Computed values

bare Ru(0001) surface relative to the β-Si₃N₄(0001) surface with OH and NH densities of 6.0 and 6.0 nm⁻², initial uptake of tricarbonyl(trimethylenemethane)ruthenium after the inhibitor (dimethylamino)trimethylsilane (100 Pa; a layer with a one-molecule gap in each cell wherever it stays), P_prec = 10 Pa by transition-state theory on optB88-vdW//r2SCAN+rVV10 (no better than guessing on published processes) (remark: r2SCAN+rVV10 missed its lab check on sticking probabilities; first steps on ideal surfaces, not a film's selectivity; the limits are for a further step that takes 1 s or no time; the slab has a lower form; this approach missed its lab check on selectivity; uptake on Ru(0001) may be too high; uptake on hydroxylated Si3N4 is rough) => lower limit of lg of the ratio of uptake rates, Ru(0001) over hydroxylated Si₃N₄, at 250 °C 10.0, lower limit of lg of the ratio of uptake rates, Ru(0001) over hydroxylated Si₃N₄, at 350 °C 9.2, upper end of the estimated range of log10 of the Ru(0001) versus hydroxylated Si₃N₄ uptake-rate ratio at 250 °C 11.5, upper end of the estimated range of log10 of the Ru(0001) versus hydroxylated Si₃N₄ uptake-rate ratio at 350 °C 10.4